First-principles data

- Ta diffusion along the coincidence-site-lattice interface between Rh(111) and Al-terminated α-Al2O3(0001), matched at 3:1 surface cells, rotated by 30°, Al2O3 strained by -2.2% and -2.2%: GGA-PBEsol (remark: the same calculation in r2SCAN missed its lab check; an idealized interface; the cell's two interfaces act on each other across the thin layer) relative stability of substitutional Ta (energy above the lowest-energy Ta state there) 0.00 eV